According to PBEsol on HSE06 geometries, Ag on Mg's site in MgO (space group Fm-3m) (charge 0, spin 1/2, about D4h symmetry, nucleus: Mg with 6 O at 1.99 to 2.12 Å, 4.25 Å from the atom with the most spin, mean of 4 alike) (remark: the isotropic part lacks core polarization) has a ²⁵Mg isotropic hyperfine coupling constant of -1.03 MHz and an anisotropic ²⁵Mg hyperfine coupling constant b (A∥ = a + 2b) of -0.20 MHz.